DFT results

tetragonal CuInBr4 in I-4, #82; LDA (remark: doubtful: it includes the strain energy of another functional's geometry); energy of formation -0.84 eV/atom